{"formula": "Rb3PaGe2Se6", "sg": "C2/m", "xc": "r²SCAN+rVV10", "ΔH_f [eV/atom]": -1.1}
{"formula": "C7H11NOS", "sg": "P-1", "xc": "r²SCAN+rVV10", "ΔH_f [eV/atom]": -0.2}
{"formula": "B8P4Br6", "sg": "P-1", "xc": "r²SCAN+rVV10", "ΔH_f [eV/atom]": -0.2}
{"formula": "Ca2VN3", "sg": "#36", "xc": "r²SCAN", "ΔH_f [eV/atom]": -1.4}
{"formula": "Ba3CeV2O9", "sg": "#5", "xc": "r²SCAN+U", "ΔH_f [eV/atom]": -3.1}
{"formula": "Zr6Sn2P", "sg": "#189", "xc": "r²SCAN", "ΔH_f [eV/atom]": -0.8}
{"formula": "AcMoO4", "sg": "#88", "xc": "r²SCAN+U", "ΔH_f [eV/atom]": -2.9}
{"formula": "La3CuGa3", "sg": "C2/m", "xc": "r²SCAN", "ΔH_f [eV/atom]": -0.6}
{"formula": "Cs3Pm2SmTe6", "sg": "#12", "xc": "r²SCAN+rVV10", "ΔH_f [eV/atom]": -1.7}
{"formula": "TiNiSi-type MnNiSi", "xc": "r²SCAN", "ΔH_f [eV/atom]": -0.5}
{"formula": "Li4GdUO6", "sg": "#5", "xc": "r²SCAN+U", "ΔH_f [eV/atom]": -2.8}
{"formula": "AcTeF", "sg": "#187", "xc": "r²SCAN+rVV10", "ΔH_f [eV/atom]": -3.2}
{"formula": "Cs3Nd2ErS6", "sg": "#12", "xc": "r²SCAN+rVV10", "ΔH_f [eV/atom]": -2.1}
{"formula": "Fe3CoP2", "sg": "#26", "xc": "r²SCAN", "ΔH_f [eV/atom]": -0.3}
{"formula": "YSc2AuO", "sg": "#123", "xc": "r²SCAN", "ΔH_f [eV/atom]": -1.7}
{"formula": "LaGa2Al4", "sg": "#65", "xc": "r²SCAN", "ΔH_f [eV/atom]": -0.3}
{"formula": "KTl3Cr2O8", "sg": "P-3m1", "xc": "r²SCAN", "ΔH_f [eV/atom]": -1.7}
{"formula": "La2FePtO6", "sg": "#2", "xc": "r²SCAN+U", "ΔH_f [eV/atom]": -2.5}
{"formula": "LiMnInCl4", "sg": "#11", "xc": "r²SCAN+U+rVV10", "ΔH_f [eV/atom]": -1.5}
{"formula": "C8F8", "sg": "#88", "xc": "r²SCAN+rVV10", "ΔH_f [eV/atom]": -0.9}
{"formula": "MgPd4", "sg": "#87", "xc": "r²SCAN", "ΔH_f [eV/atom]": -0.4}
{"formula": "Ti5MoRu4", "sg": "#123", "xc": "r²SCAN", "ΔH_f [eV/atom]": -0.7}
{"formula": "C9H10ClNO3S", "sg": "#2", "xc": "r²SCAN+rVV10", "ΔH_f [eV/atom]": -0.3}
{"formula": "ZrV2Pd4As4", "sg": "Pm", "xc": "r²SCAN", "ΔH_f [eV/atom]": -0.6}